crystal  symmetry  case  functional  result
GeSiO4  Pmn21  (100) surface, 4.1 Å film  LDA  surface energy σ 2.69 J/m²
Cd6Te5Se  P31m  (10-10) surface, 20.8 Å film  SCAN  electron affinity χ 4.33 eV
ordered CdTe<sub>0.75</sub>S<sub>0.25</sub>  #215  -  SevenNet-l3i5 (machine-learned potential)  highest Gamma-point phonon wavenumber of the calculated cell 220.3 cm⁻¹
GeN<sub>4</sub>SiSn  #6  point defect Ga<sub>Sn</sub> (site 1 of 2), 1 in 4  PBE  cell parameter a 7.964 Å; lattice constant b 3.123 Å; c 8.234 Å; avg. dopant–NN distance (4 neighbors) 1.924 Å; relative change in mean atomic volume -1.740 %